When TiHfPb2O6 in Imm2, no. 44 is calculated with HSE06, the mean electron effective mass is 0.39 electron masses.

When Fr2CsHF2 in C2/m is calculated with r²SCAN, the mean electron effective mass is 0.42 electron masses.